Simulation summary

ordered In0.5Al1.5O3 (space group P2_1/m) by DFT (r2SCAN) -> net magnetic moment 0.00 μB per atom
CaPdCd2 (space group Cmcm) by DFT (r2SCAN) -> bulk modulus 62 GPa
YOsIrB2 (space group Fdd2) by DFT (r2SCAN) -> volume 14.6 Å³ per atom
AcIr2 (space group Fd-3m) by DFT (r2SCAN) -> volume 20.1 Å³ per atom
MgMn2Co6Ge4 (space group P6/mmm) by DFT (r2SCAN) -> formation energy -0.05 eV per atom
MnNiAs (space group Cmc2_1) by DFT (r2SCAN) -> volume 14.0 Å³ per atom
Ba2ThSe6 (space group I4_1/amd) by r2SCAN+rVV10 -> density 6.09 g/cm³, energy above competing phases 20 meV/atom, cohesive energy 4.79 eV/atom
Rb2ScInBr6 (space group Fm-3m) by r2SCAN+rVV10 -> net magnetic moment 0.00 μB per atom
Na2LuIO6 (space group R3) by DFT (PBE) -> formation energy -1.61 eV per atom
LiFe4VO8 (space group C2/m) by r2SCAN+U -> volume 10.3 Å³ per atom
MgBi (space group R-3m) by r2SCAN+rVV10 -> shear modulus 17 GPa, Young's modulus 45 GPa
CaCuBi (space group P6_3mc) by DFT (r2SCAN) -> density 6.99 g/cm³, energy above competing phases 51 meV/atom, cohesive energy 3.33 eV/atom, states at Fermi level 0.02 per eV per atom
BeCN2 (space group Pmc2_1) by DFT (r2SCAN) -> formation energy -0.41 eV per atom
Ca2ScFe2Si3 (space group Cmcm) by DFT (r2SCAN) -> net magnetic moment 0.00 μB per atom
MnZn3 (space group P4/mmm) by DFT (PBE) -> largest atomic moment 2.92 μB, magnetisation 0.00 T, size of the spin polarisation at Fermi level 0.0 %, lead of parallel spins over the best other order -54 meV per magnetic atom [experimental value: MnZn3 (α): ordered moment = 2.5 μB (for Mn, neutron diffraction)]
Li3Pt2 (space group R-3m) by DFT (r2SCAN) -> net magnetic moment 0.00 μB per atom
La2Ir7 (space group R-3m) by DFT (r2SCAN) -> net magnetic moment 0.00 μB per atom
Fe(IO3)3 (space group P63) by DFT (r2SCAN) -> formation energy -0.54 eV per atom
Bi3GaTe3Cl6 (space group P31m), no spin by r2SCAN+D4 -> formation energy -0.90 eV per atom
Ca3La8Ni8 (space group R-3m) by DFT (r2SCAN) -> density 4.77 g/cm³, energy above competing phases 73 meV/atom, cohesive energy 4.09 eV/atom, states at Fermi level 1.08 per eV per atom
BOF (boron oxyfluoride) (space group Pnma) by r2SCAN+D4 -> formation energy -2.76 eV per atom [experimental value: B3O3F3 (phase not stated): formation enthalpy = -2454 kJ/mol (298.15 K, solution calorimetry)]
BaMn2CmO6 (space group P4/mmm) by r2SCAN+U -> formation energy -2.68 eV per atom
ordered AsSe0.5S0.5 (space group P1) by rev-vdW-DF2 -> density 4.51 g/cm³
Co6H (space group R-3) by DFT (r2SCAN) -> net magnetic moment 1.49 μB per atom
LiEuInS3 (space group Cmcm) by r2SCAN+U, with Eu²⁺ and U = 5 eV -> position of the lowest empty 4f level by r2SCAN+U 10.2 eV, position of the highest filled 4f level by r2SCAN+U -0.2 eV
ScTi6Cl16 (space group P-3m1) by r2SCAN+rVV10 (remark: the magnetic order is undecided) -> net magnetic moment 0.04 μB per atom
D0a NbNi3 by DFT (r2SCAN) -> shear modulus 84 GPa, Young's modulus 225 GPa
PaOF3 (space group Cmcm) by hybrid DFT (HSE06) -> computed band gap 5.21 eV
KFe2O3 (space group Cm) by r2SCAN+U -> formation energy -1.55 eV per atom
Li2InAlS4 (space group I-4) by hybrid DFT (HSE06) -> computed band gap 4.04 eV
Mn3Sb2As (space group P63/mmc) by DFT (r2SCAN) -> largest atomic moment 3.88 μB, magnetisation 1.07 T, size of the spin polarisation at Fermi level 10 %, lead of parallel spins over the best other order 7 meV per magnetic atom
Li2C2O4 (lithium oxalate) (space group C2/m) by DFT (r2SCAN) -> volume 10.3 Å³ per atom